First-principles data

Formula; Case; Functional; Remark; Average distance between the defect Mg atom and 4 neighboring Si atoms [angstrom]; Total spin moment m_spin [μ_B]
silicon-I; Mg_{i} center, defect charge +1, local symmetry Td; r²SCAN; may depend on the cell's size and k-points; 2.501; 1